DFT results

adsorbate-free monoclinic ZrO2(001) surface, ordered monolayer of the carboxylic acid C11H5F17O2 (R-COOH → RCOO* + H*, R = 1H,1H,2H,2H-perfluorodecyl, H* on a surface anion); r²SCAN+rVV10 on rev-vdW-DF2 geometries (remark: not checked against measurements; the surface may rebuild to a lower form; a small difference, which magnifies errors; at one density or more, includes a rearrangement of the surface); differential reaction energy per molecule from 1.86 to 2.48 molecules/nm² (negative = favorable): -3.0 eV; differential reaction energy per molecule from 2.48 to 3.73 molecules/nm² (negative = favorable): -2.9 eV
unmodified GaN (10-10) surface, ordered monolayer of the thiol C4H10S (R-SH → RS* + H*, R = butyl, H* on a surface anion); BEEF-vdW on rev-vdW-DF2 geometries (remark: not checked against measurements; a small difference, which magnifies errors); differential reaction energy per molecule from 2.43 to 3.04 molecules/nm² (negative = favorable): -2.5 eV; differential reaction energy per molecule from 3.04 to 4.06 molecules/nm² (negative = favorable): -2.7 eV
uncoated wurtzite-phase ZnO (10-10), ordered monolayer of the phosphonic acid C10H6F17O3P (R-PO(OH)2 → RPO3H* + H*, R = 1H,1H,2H,2H-perfluorodecyl, H* on a surface anion); optB88-vdW on rev-vdW-DF2 geometries (remark: not checked against measurements; a small difference, which magnifies errors); differential reaction energy per molecule from 1.99 to 2.39 molecules/nm² (negative = favorable): -5.1 eV; differential reaction energy per molecule from 2.39 to 2.98 molecules/nm² (negative = favorable): -4.7 eV